Calculations on Ta2NbN3 (space group P-6) (+2% biaxial strain in the (10-10) plane) with DFT (PBEsol) (remark: doubtful: the average over energy may be far from the value at the Fermi level itself, and can even change the other way) yield a N(E) within ~0.2 eV of EF of 0.115 states/eV per atom.
With DFT-LDA, we obtain for Ca3 Ga1 (space group Fm-3m, No. 225) a N(E) within ~0.2 eV of EF of 0.730 states/eV per atom and an average band velocity magnitude at EF of 3.857 10⁵ m/s.